First-principles data

When a neutral Pt-site vacancy (V_Pt) (site 5 of 5) in Pt5SSe8Te in P3m1 (pure-element reservoirs, 45-atom supercell) is calculated with r²SCAN+D3(BJ)+SOC (remark: doubtful: it includes the strain energy of another functional's geometry), the formation energy is 2.48 eV.
When a neutral Zn vacancy in Mg6ZnAl in P-6m2 (48-atom cell, from the pure elements) is calculated with SG4, the formation energy is 0.91 eV.
When a neutral La vacancy (next to 2 Ir) in La5IrGa2 in Pbam (32-atom cell, from the pure elements) is calculated with PET-MAD-S 1.6 (machine-learned potential), the formation energy is 1.75 eV.
When a neutral In-site vacancy (V_In) (site 1 of 3) in indium gallium phosphide In2GaP3 in Pmm2 (pure-element reservoirs, 24-atom supercell) is calculated with r2SCAN (remark: doubtful), the formation energy is 4.58 eV.
When neutral antisite Si on the Sn sublattice (Si_Sn) in tin silicide SnSi3 in Pmmn (supercell of 32 atoms, under tin-rich conditions) is calculated with LAK (remark: doubtful: it includes the strain energy of another functional's geometry), the formation energy is -0.57 eV.
When a neutral Fe vacancy in FeGaAl in I4mm (27-atom cell, from the pure elements) is calculated with AM05 (remark: doubtful: it includes the strain energy of another functional's geometry), the formation energy is 1.46 eV.
When a neutral Sn vacancy (next to 1 Se and 5 Te) in Pb3Sn3SeTe5 in P2/m (24-atom cell, from the pure elements) is calculated with r²SCAN+rVV10 (remark: doubtful: it includes the strain energy of another functional's geometry), the formation energy is 0.92 eV.
We ran HSE06 on a neutral interstitial B atom (B_i) in La2Nb2O5S2 in I4/mmm (pure-element reservoirs, 33-atom supercell) (remark: doubtful: it includes the strain energy of another functional's geometry) and found that its formation energy is 0.50 eV.